DFT results

| crystal | symmetry | functional | average distance from the Te site to its 2 nearest neighbors [Å] |
|---|---|---|---|
| Se2Te | C2, monoclinic | HSE06+D3 | 2.561 |